DFT results

| Compound | Space group | System | Functional | Remark | Result |
|---|---|---|---|---|---|
| ordered Hf<sub>0.5</sub>Zr<sub>0.5</sub>O<sub>2</sub> | P2<sub>1</sub>, #4 | hafnium-site zinc (ZnHf), atomically ordered alloy | DD-RSH-CAM | - | most positive thermodynamically stable charge state 2 e; lowest value of q among the stable charge states -2 e |
| clean zincblende ZnS(110) | - | etch step (*Br)(*SH)2ZnBr → the surface without it + ZnBr2(g) (ZnBr2 leaving; once the site has reacted with 2 HBr), periodic surface cell, 1.22 nm² in area | RPBE//r2SCAN+rVV10 | not checked against measurements | reaction energy to the separated products 0.15 eV |
| Ga dangling bond with two Sb and one O back-bond near the Al<sub>2</sub>O<sub>3</sub>/Ga-terminated GaSb(001) interface | - | 0.2 Å into the GaSb from interface 1, the upper cation-terminated (001) face of GaSb against Al2O3, total charge +1, reaction: Ga-H + H on an anion → bare Ga + H2 | HISS + transition-state theory with a kT/h prefactor | one path at one site in one model; the reactants have a lower arrangement; not checked against measurements | lg(k<sub>f</sub>/s⁻¹), ZPE-corrected, at 125 °C 8.6; lg(k<sub>f</sub>/s⁻¹), ZPE-corrected, at 400 °C 10.6 |
| non-polar orthorhombic (Pbcn) HfO2 with Ba on 6.25% of the cation sites and W on 6.25% of the cation sites | - | stress-free, one quasi-random Hf28Ba2W2O64 cell | r2SCAN meta-GGA | not checked against measurements | shortest pseudocubic lattice parameter 4.958 Å; intermediate pseudocubic lattice parameter 5.225 Å; longest cell edge in the pseudocubic setting 5.750 Å |
| Ru | Fm-3m | in tension along [210], other stresses relaxed | r2SCAN meta-GGA | past the first instability in r2SCAN | lateral strain normal to both the tensile axis and [001] at 7.5% elongation -1.0 %; lateral strain normal to both the tensile axis and [001] at 10% elongation -1.3 %; lateral strain normal to both the tensile axis and [001] at 12.5% elongation -1.5 %; lateral strain normal to both the tensile axis and [001] at 15% elongation -1.7 %; lateral strain normal to both the tensile axis and [001] at 16.1% elongation -1.8 %; lateral strain normal to both the tensile axis and [001] at 17.5% elongation -1.9 % |
| bare monoclinic-phase ZrO<sub>2</sub> (-111) substrate | - | F atom (bonded to 3 Zr of the surface) of reacted CF2 (split into CF (on O and Zr) and F (on Zr)), coverage = 0.75/nm2 | r2SCAN ΔSCF on r2SCAN+rVV10 geometries | its lab check passed, but had no case like this; other products may be lower | F 1s binding energy (referenced to the vacuum level of the adsorbate-free surface, calibrated to one measured line) 688.98 eV |
| BCl<sub>3</sub> adsorbate on a bare diamond(100) slab, symmetric (2×1) dimer reconstruction | - | molecularly adsorbed at 0.99 per nm² | RPBE-D3//r2SCAN+rVV10 | the same calculation in r2SCAN+rVV10 missed its lab check; at best metastable, as a reacted form is lower in r2SCAN+rVV10 | E<sub>ads</sub> (negative for stable adsorption) -0.26 eV |
| Si_3≡C• defect near the interface of SiO<sub>2</sub> on the polar faces of 4H-SiC | - | 0.8 Å into the 4H-SiC from interface 2, the C face, (000-1), of 4H-SiC against SiO2, total charge 0, reaction: C-H + HCl → C-Cl + H2 | r2SCAN + harmonic transition-state theory | one path at one site in one model; an end point may not be fully relaxed; the reactants have a lower arrangement; only H's modes are counted; no tunnelling; not checked against measurements | forward H/D kinetic isotope effect at 125 °C 5.4; forward H/D kinetic isotope effect at 400 °C 2.8 |
| dissociation of adsorbed SiH<sub>2</sub>I<sub>2</sub> into adsorbed SiHI<sub>2</sub> and H on Co/Si-terminated CoSi(100) with 5.1 preadsorbed I atoms per nm² | - | slab area 1.17 × 10⁻¹⁴ cm² per cell | harmonic transition-state theory on rev-vdW-DF2 | this method missed its lab check on clean surfaces' barriers; the layer rearranges into a higher form than its reference, and a lower one may exist; the search may have missed a lower arrangement of the layer; any barrier to entering the layer is left out | log10 of the probability of reaction per impinging gas molecule at 300 °C, provided the layer does not block it -3.6 |
| the transition state for diffusion of S into the W(100) surface | - | 1.2 S atoms/nm², between its most stable site on the surface and that 2.15 to 4.3 Å deep | rev-vdW-DF2 | the saddle leads to a state with a displaced host atom | h_S above the clean-surface top atomic plane -1.79 Å; S–W NN distance 2.26 Å; partial charge on S from Bader analysis -1.00 e |
| HfN | Fm-3m | interstitial Cl, most stable site, Cl takes a site of N and pushes that atom out, Cl next to 4 N and 6 Hf, host N displaced off the lattice sites | r2SCAN meta-GGA | rough, from a coarse k-mesh | relaxation volume ΔV<sub>rel</sub> 23.5 Å³ |
| hydroxyl-terminated beta-Ga<sub>2</sub>O<sub>3</sub> (010) surface carrying 5.8 OH/nm² at terminal sites and 5.8 OH/nm² at bridging sites | - | C atom (in C4H10GaO3; bonded to 2 H, C and Ga; C-C 1.51 Å, C-Ga 1.98 Å) of the adsorbed product of the step O-GaEt2* + O3 → O-GaEt(CH2CH2-OOOH)* (earlier: GaEt3 binds at O-H and loses Et as C2H6), coverage = 0.73/nm2 | HSE06 ΔSCF on r2SCAN+rVV10 geometries | its lab check passed, but had no case like this; the product may have lower forms | C 1s binding energy (referenced to the vacuum level of the adsorbate-free surface, calibrated to one measured line) 289.16 eV |
| bixbyite Y<sub>2</sub>O<sub>3</sub> | - | yttrium-site copper (CuY), charge 0, spin 1, on the Y site with 6 O at a mean 2.28 Å, about S6 symmetry, nucleus: Y with 6 O at 2.25 to 2.32 Å, 3.44 Å from the atom with the most spin, mean of 6 alike | PBEsol on HSE06 geometries | hardly checked against measurements for such a metal; the isotropic part lacks core polarization | isotropic HFCC of ⁸⁹Y 0.96 MHz; ⁸⁹Y dipolar hyperfine coupling constant T (A∥ = A<sub>iso</sub> + 2T) -0.13 MHz |
| amorphous phase of In-Ga-Zn-O with 2:1:3 cation stoichiometry | - | 12 O atoms (those within 4 Å of the defect) at an O vacancy (charge 0; the missing O was bonded to 2 In and 1 Zn; nearest metals In at 2.0 Å, Zn at 2.3 Å, In at 2.6 Å, Zn at 2.6 Å and In at 3.0 Å) | r2SCAN meta-GGA | not checked against measurements; a learned potential made the glass; it may ionize in a larger cell | average defect-induced change in the initial-state O 1s binding energy of the same atoms 0.10 eV |
| amorphous In-Zn oxide (In:Zn = 1:2) | - | O atom (bonded to 2 In and 2 Zn; 2.71 Å from the defect) at an O vacancy with one H 4.2 Å away (charge -1; as H on metal; the missing O was bonded to 2 In and 2 Zn; the metals nearest to the vacant site are In at 1.6 Å, Zn at 2.0 Å, Zn at 2.5 Å, In at 3.1 Å and Zn at 3.3 Å) | HSE06 on r2SCAN geometries | such values missed their lab check; a learned potential made the glass; it may ionize in a larger cell; metals trap two of the electrons, and in HSE06 such forms are almost never as stable as charge +1 | oxygen-17 quadrupolar coupling C_Q -0.98 MHz |
| interstitial O near the interface of amorphous HfO2 on amorphous InGa3Zn2O8 | - | 3.4 Å into the amorphous HfO2 from interface 2, bonded to 2 Hf + 1 O at charge +2, bonded to 3 Hf at charge -2, Fermi level at the VBM of amorphous InGa3Zn2O8, against O2 molecules | r2SCAN meta-GGA | one site in one model; not checked against measurements | formation energy, charge state 0 0.87 eV |